{"formula": "an adlayer of atomic N on Ni(111)", "case": "0.85 nm² cell", "xc": "optB88-vdW//rev-vdW-DF2", "remark": "not checked against measurements; at best metastable in rev-vdW-DF2; lies above a mixture of thinner and denser layers in rev-vdW-DF2; may be far too high, as forms that rebuild the surface were set aside", "E_form per adsorbate (mean, 13.0 nm⁻², N₂(g) reference) [eV]": 0.45}
{"formula": "an adlayer of CH2CHCH2 on Ni-terminated δ-Ni2Si(100) (axes b < a < c)", "case": "1.05 nm² cell", "xc": "optB88-vdW//rev-vdW-DF2", "remark": "not checked against measurements", "mean energy of formation per adsorbate from CH₄(g) and H₂(g) at 1.0 per nm² [eV]": 1.95, "mean energy of formation per adsorbate from CH₄(g) and H₂(g) at 1.9 per nm² [eV]": 1.97, "mean energy of formation per adsorbate from CH₄(g) and H₂(g) at 2.9 per nm² [eV]": 2.00, "mean energy of formation per adsorbate from CH₄(g) and H₂(g) at 3.8 per nm² [eV]": 2.12, "mean energy of formation per adsorbate from CH₄(g) and H₂(g) at 4.8 per nm² [eV]": 2.45, "mean energy of formation per adsorbate from CH₄(g) and H₂(g) at 5.7 per nm² [eV]": 2.77}
{"formula": "an adlayer of atomic N on Mo/Si-terminated tetragonal MoSi2(110)", "case": "1.25 nm² cell", "xc": "rev-vdW-DF2", "remark": "not checked against measurements; the surface itself rearranges", "E_form per adsorbate (mean, 5.6 nm⁻², N₂(g) reference) [eV]": -0.75, "E_form per adsorbate (mean, 8.0 nm⁻², N₂(g) reference) [eV]": -0.58}
{"formula": "O/Mo₅Si₃(110) adlayer system with atomic O on the Si termination", "case": "cell cross-section 1.01 nm^2", "xc": "optB88-vdW//rev-vdW-DF2", "remark": "not checked against measurements", "E_form per adsorbate (mean, 1.0 nm⁻², O₂(g) reference) [eV]": -3.66, "E_form per adsorbate (mean, 4.0 nm⁻², O₂(g) reference) [eV]": -3.60, "E_form per adsorbate (mean, 6.0 nm⁻², O₂(g) reference) [eV]": -3.64, "E_form per adsorbate (mean, 8.0 nm⁻², O₂(g) reference) [eV]": -3.60, "E_form per adsorbate (mean, 9.9 nm⁻², O₂(g) reference) [eV]": -3.56}
{"formula": "Cp/Co(0001)", "case": "cell cross-section 1.33 nm^2", "xc": "RPBE//rev-vdW-DF2", "remark": "not checked against measurements", "mean energy of formation per adsorbate from CH₄(g) and H₂(g) at 0.8 per nm² [eV]": 6.28, "mean energy of formation per adsorbate from CH₄(g) and H₂(g) at 1.5 per nm² [eV]": 6.37, "mean energy of formation per adsorbate from CH₄(g) and H₂(g) at 2.3 per nm² [eV]": 6.46, "mean energy of formation per adsorbate from CH₄(g) and H₂(g) at 3.0 per nm² [eV]": 6.64}
{"formula": "(100) facet of NiAl, Al-terminated, with adsorbed Al atoms", "case": "cell cross-section 1.0 nm^2", "xc": "r²SCAN+rVV10//rev-vdW-DF2", "remark": "not checked against measurements; lies above a mixture of thinner and denser layers in rev-vdW-DF2", "average formation energy per adsorbate with respect to solid Al, 10.0 adsorbates/nm² [eV]": -0.13}
{"formula": "an adlayer of CuCp on Cu(111)", "case": "0.9 nm² cell", "xc": "RPBE//rev-vdW-DF2", "remark": "not checked against measurements", "ΔEf per adsorbate at 1.1 nm^-2 vs. Cu(s), CH₄(g), H₂(g), mean [eV]": 6.90, "ΔEf per adsorbate at 3.3 nm^-2 vs. Cu(s), CH₄(g), H₂(g), mean [eV]": 7.30, "ΔEf per adsorbate at 4.4 nm^-2 vs. Cu(s), CH₄(g), H₂(g), mean [eV]": 7.61}
{"formula": "P/NiSi(010) (atomic adlayer, Ni/Si-terminated surface, b < a < c)", "case": "cell cross-section 1.16 nm^2", "xc": "RPBE//rev-vdW-DF2", "remark": "not checked against measurements", "mean energy of formation per adsorbate from PH₃(g) and H₂(g) at 0.9 per nm² [eV]": -1.07, "mean energy of formation per adsorbate from PH₃(g) and H₂(g) at 3.5 per nm² [eV]": -1.07, "mean energy of formation per adsorbate from PH₃(g) and H₂(g) at 5.2 per nm² [eV]": -0.85, "mean energy of formation per adsorbate from PH₃(g) and H₂(g) at 6.9 per nm² [eV]": -0.67, "mean energy of formation per adsorbate from PH₃(g) and H₂(g) at 10.4 per nm² [eV]": -0.40, "mean energy of formation per adsorbate from PH₃(g) and H₂(g) at 13.9 per nm² [eV]": -0.25}
{"formula": "an adlayer of SiF on Rh(111)", "case": "1.01 nm² cell", "xc": "rev-vdW-DF2", "remark": "the surface itself rearranges; at best metastable in rev-vdW-DF2", "adsorbate formation energy, averaged over all adsorbates at 15.9/nm², with respect to HF(g), SiH₄(g) and H₂(g) [eV]": -1.81}
{"formula": "N/C49-TiSi₂(021) (atomic adlayer, Si-terminated substrate, a < c < b)", "case": "cell cross-section 1.36 nm^2", "xc": "rev-vdW-DF2", "remark": "not checked against measurements; the surface itself rearranges", "E_form per adsorbate (mean, 9.6 nm⁻², N₂(g) reference) [eV]": -1.01}
{"formula": "adlayer of dmap on Si-terminated NiSi2(111)", "case": "1.15 nm² cell, dmap: 1-dimethylamino-2-propoxide", "xc": "optB88-vdW//rev-vdW-DF2", "remark": "not checked against measurements; the surface itself rearranges; a forced packing, past saturation", "average formation energy ΔE_form per adsorbed species at 6.1 adsorbates/nm², with gaseous CH₄, H₂O, NH₃ and H₂ as references [eV]": 4.63}
{"formula": "P/CoSi₂(111) adlayer system with atomic P on the Si termination", "case": "cell cross-section 1.12 nm^2", "xc": "optB88-vdW//rev-vdW-DF2", "remark": "not checked against measurements", "mean energy of formation per adsorbate from PH₃(g) and H₂(g) at 0.9 per nm² [eV]": -0.59, "mean energy of formation per adsorbate from PH₃(g) and H₂(g) at 2.7 per nm² [eV]": -0.67, "mean energy of formation per adsorbate from PH₃(g) and H₂(g) at 5.4 per nm² [eV]": -0.73, "mean energy of formation per adsorbate from PH₃(g) and H₂(g) at 8.1 per nm² [eV]": -0.68, "mean energy of formation per adsorbate from PH₃(g) and H₂(g) at 10.8 per nm² [eV]": -0.56, "mean energy of formation per adsorbate from PH₃(g) and H₂(g) at 13.5 per nm² [eV]": -0.48}
{"formula": "N(CH₃)₂ overlayer on ScSi(010) (mixed Sc/Si termination, c < a < b)", "case": "cell cross-section 1.16 nm^2", "xc": "RPBE//rev-vdW-DF2", "remark": "not checked against measurements", "adsorbate formation energy, averaged over all adsorbates at 0.9/nm², with respect to CH₄(g), NH₃(g) and H₂(g) [eV]": 1.65, "adsorbate formation energy, averaged over all adsorbates at 1.7/nm², with respect to CH₄(g), NH₃(g) and H₂(g) [eV]": 1.69, "adsorbate formation energy, averaged over all adsorbates at 2.6/nm², with respect to CH₄(g), NH₃(g) and H₂(g) [eV]": 1.71, "adsorbate formation energy, averaged over all adsorbates at 3.4/nm², with respect to CH₄(g), NH₃(g) and H₂(g) [eV]": 1.73, "adsorbate formation energy, averaged over all adsorbates at 5.2/nm², with respect to CH₄(g), NH₃(g) and H₂(g) [eV]": 2.05}
{"formula": "an adlayer of CH3C on Ir(211)", "case": "1.09 nm² cell", "xc": "r²SCAN+rVV10//rev-vdW-DF2", "remark": "a forced packing, past saturation", "mean energy of formation per adsorbate from CH₄(g) and H₂(g) at 12.8 per nm² [eV]": 2.18}
{"formula": "adlayer of WCp on Si-terminated tetragonal WSi2(112)", "case": "cell cross-section 1.24 nm^2", "xc": "RPBE//rev-vdW-DF2", "remark": "not checked against measurements; at best metastable in rev-vdW-DF2; a forced packing, past saturation", "ΔEf per adsorbate at 4.8 nm^-2 vs. W(s), CH₄(g), H₂(g), mean [eV]": 7.42}
{"formula": "an adlayer of atomic H on Hf/N-terminated HfN(100)", "case": "1.03 nm² cell", "xc": "RPBE//rev-vdW-DF2", "remark": "not checked against measurements; lies above a mixture of thinner and denser layers in rev-vdW-DF2; the program warned about an electronic state", "E_form per adsorbate (mean, 7.8 nm⁻², H₂(g) reference) [eV]": -0.12}
{"formula": "CHC on W(110)", "case": "cell cross-section 1.14 nm^2", "xc": "r²SCAN+rVV10//rev-vdW-DF2", "mean energy of formation per adsorbate from CH₄(g) and H₂(g) at 0.9 per nm² [eV]": 0.68, "mean energy of formation per adsorbate from CH₄(g) and H₂(g) at 1.8 per nm² [eV]": 0.67, "mean energy of formation per adsorbate from CH₄(g) and H₂(g) at 2.6 per nm² [eV]": 0.66, "mean energy of formation per adsorbate from CH₄(g) and H₂(g) at 3.5 per nm² [eV]": 0.67, "mean energy of formation per adsorbate from CH₄(g) and H₂(g) at 4.4 per nm² [eV]": 0.84, "mean energy of formation per adsorbate from CH₄(g) and H₂(g) at 5.3 per nm² [eV]": 0.97}
{"formula": "BH on Ru(101̄5)", "case": "cell cross-section 1.35 nm^2", "xc": "rev-vdW-DF2", "remark": "the surface itself rearranges", "mean energy of formation per adsorbate from BH₃(g) and H₂(g) at 20.7 per nm² [eV]": -1.74, "mean energy of formation per adsorbate from BH₃(g) and H₂(g) at 21.4 per nm² [eV]": -1.70, "mean energy of formation per adsorbate from BH₃(g) and H₂(g) at 23.6 per nm² [eV]": -1.54}
{"formula": "O adatoms on the Si-terminated (011) surface of IrSi (axes b < a < c)", "case": "cell cross-section 1.57 nm^2", "xc": "rev-vdW-DF2", "remark": "not checked against measurements; lies above a mixture of thinner and denser layers in rev-vdW-DF2", "E_form per adsorbate (mean, 2.5 nm⁻², O₂(g) reference) [eV]": -2.27}
{"formula": "an adlayer of atomic N on Mo/N-terminated β-Mo2N(001)", "case": "1.08 nm² cell", "xc": "optB88-vdW//rev-vdW-DF2", "remark": "not checked against measurements", "E_form per adsorbate (mean, 16.7 nm⁻², N₂(g) reference) [eV]": -0.35}
{"formula": "layer of surface-bound SiH on (021)-oriented ZrSi₂ with silicon termination (unit cell with c < a < b)", "case": "cell cross-section 0.92 nm^2", "xc": "r²SCAN+rVV10//rev-vdW-DF2", "remark": "not checked against measurements; lies above a mixture of thinner and denser layers in rev-vdW-DF2", "mean energy of formation per adsorbate from SiH₄(g) and H₂(g) at 4.4 per nm² [eV]": -0.52}
{"formula": "adlayer of N(CH₃)₂ on the Si termination of TaSi₂(101̄2)", "case": "cell cross-section 1.53 nm^2", "xc": "RPBE//rev-vdW-DF2", "remark": "not checked against measurements; the surface itself rearranges", "adsorbate formation energy, averaged over all adsorbates at 4.6/nm², with respect to CH₄(g), NH₃(g) and H₂(g) [eV]": 2.39, "adsorbate formation energy, averaged over all adsorbates at 5.2/nm², with respect to CH₄(g), NH₃(g) and H₂(g) [eV]": 2.65, "adsorbate formation energy, averaged over all adsorbates at 5.9/nm², with respect to CH₄(g), NH₃(g) and H₂(g) [eV]": 2.94}
{"formula": "CH₃C(ads) on θ-phase CuAl₂(001), Al termination", "case": "cell cross-section 1.46 nm^2", "xc": "r²SCAN+rVV10//rev-vdW-DF2", "remark": "not checked against measurements", "mean energy of formation per adsorbate from CH₄(g) and H₂(g) at 0.7 per nm² [eV]": 1.70, "mean energy of formation per adsorbate from CH₄(g) and H₂(g) at 2.7 per nm² [eV]": 1.62}
{"formula": "adlayer of CH₃O on the Al termination of Al₃Ti(110)", "case": "cell cross-section 1.4 nm^2", "xc": "optB88-vdW//rev-vdW-DF2", "remark": "not checked against measurements; the surface itself rearranges; at best metastable in rev-vdW-DF2; may be far too high, as forms that rebuild the surface were set aside", "adsorbate formation energy, averaged over all adsorbates at 13.6/nm², with respect to CH₄(g), H₂O(g) and H₂(g) [eV]": 0.23}